Simulation summary

Calculations on V_O with added S near the a-SiO2/a-InGaZnO4 interface (3.3 Å into the amorphous InGaZnO4 from interface 1) with HISS (remark: one site in one model; includes a wider rearrangement of the stack; a lower structure may be missing; the passivant doesn't stay bonded at the defect; an unsure charge correction; not checked against measurements) yield a binding energy Eb referenced to an isolated S atom, positive for a bound state, for the Fermi level at the valence band maximum of amorphous InGaZnO4 of 14.90 eV and a binding energy Eb referenced to an isolated S atom, positive for a bound state, for the Fermi level at the middle of the amorphous InGaZnO4 band gap of 7.79 eV.
Calculations on an O vacancy with added S near the interface of orthorhombic Hf0.5Zr0.5O2(100) on amorphous SiO2 (0.7 Å into the orthorhombic Hf0.5Zr0.5O2 from interface 1) with HSE06 (remark: one site in one model; a lower state of another sort isn't counted; not checked against measurements) yield a binding energy of S relative to a free S atom (positive if bound), charge state +2 before and after binding of 0.82 eV and a binding energy (positive if bound) relative to a free S atom (Fermi level at mid-gap of orthorhombic Hf0.5Zr0.5O2) of 1.31 eV.